Simulation summary

transition-state theory on rev-vdW-DF2//r2SCAN+rVV10 gives the reaction [C5H9O2]* + HfCl4 → Cl* + [C5H9O2]HfCl3 at a full inhibitor layer of pivalic acid (bound by tBuCOOH + OH* → C5H9O2* + H2O; 2.8 per nm²) on amorphous SiO2 surface bearing 4.1 OH groups per nm² (at a gas pressure of 10 Pa, in a 1.45 nm² simulation cell) (remark: not checked against measurements; a higher saddle may lie on the way; one patch of a glass that a learned potential made; the slab has a lower form; with estimated vibrations) a log10 of the net rate per site in s⁻¹ at 150 °C, ignoring competing reactions of -4.0, a log10 of the net rate per site in s⁻¹ at 250 °C, ignoring competing reactions of -3.4 and a log10 of the net rate per site in s⁻¹ at 350 °C, ignoring competing reactions of -3.0.